First-principles data

Si-I, Ta$_\text{i}$, charge +2, spin 3/2, about Td symmetry, nucleus: Si with 4 Si at 2.35 to 2.36 Å, 5.96 Å from the atom with the most spin, mean of 12 alike | PBEsol on HSE06 geometries (remark: sensitive to the k-mesh; the isotropic part lacks core polarization) | ²⁹Si isotropic hf coupling (A$_{xx}$ + A$_{yy}$ + A$_{zz}$)/3 -2.51 MHz | silicon-29 dipolar hyperfine coupling constant (A∥ − A$_{iso}$)/2 -0.41 MHz
4H-SiC (P63mc), B on C's site, 4H polytype, charge +1, spin 1, on the quasi-cubic site of C, about Cs symmetry, nucleus: Si with 3 C at 1.86 to 1.89 Å and 1 B at 2.01 Å, 2.01 Å from the atom with the most spin, mean of 2 alike | r2SCAN on HSE06 geometries (remark: the ground state is unsure; the isotropic part lacks core polarization) | ²⁹Si isotropic hf coupling (A$_{xx}$ + A$_{yy}$ + A$_{zz}$)/3 1.64 MHz | silicon-29 dipolar hyperfine coupling constant (A∥ − A$_{iso}$)/2 -7.88 MHz